DFT results

formula	symmetry	case	functional	surface energy [J/m2]
TiSe	P6$_{3}$/mmc	(10$\bar{1}$0) surface plane, 5.8 Å slab	SevenNet-0 (machine-learned potential)	0.39